First-principles data

Compound & Symmetry & Functional & Volumetric mass density [g/cm^3] & Mean NN distance [Å] & Lattice constant a [Å] & Cell length c [Å] & Average distance from the Si site to its 4 nearest neighbors [Å] \\
\hline
HgSnSiO & R3m, #160 & DFT-r2SCAN & 6.534 & 2.224 & 4.111 & 18.93 & 2.516 \\